Calculated properties

We ran HISS on Ni on Hf's site in monoclinic HfO2 (P21/c) (net spin 2 μB at charge -2 and 1 μB at charge -3) (remark: a lower electronic state was found; the host also self-traps holes; such values missed their lab check) and found that its classical (Franck-Condon) emission energy for radiative hole capture at charge -3 is 4.44 eV.